compound  symmetry  method  CIELAB lightness L*  a* (CIELAB colour)  b*  C* (CIELAB color)
PdLaGe2  Immm, #71  r2SCAN  75  1  1  2
La4MgZn3  Pmmm  r2SCAN  83  -4  1  4
CuNb5  P4/mmm, #123  r2SCAN  82  1  3  3
Ni2AcLaSb2  P-3m1, #164  r2SCAN  70  2  8  9
Mg14ZnBi  P-6m2  r2SCAN  94  0.00  0.00  0.00
GaCa2Si3  Imm2, #44  r2SCAN  70  5  0.00  5
MgHf2Zr  P4/mmm  r2SCAN  80  4  2  4
Zr3YC2S2  P3m1, #156  r2SCAN  67  3  -1  3